Q: What does HISS give for interstitial O near the a-Al$_2$O$_3$/a-InGaZnO$_4$ interface (2.3 Å into the amorphous InGaZnO4 from interface 1, bonded to 2 O at charge +2, bonded to 2 Ga + 1 Zn at charge -2) (remark: one site in one model; includes a wider rearrangement of the stack; the defect moves or rebonds away from this site; the same calculation in HSE06 missed its lab check)?
A: The +2/0 CTL referenced to the VBM of amorphous InGaZnO$_4$ is 1.35 eV.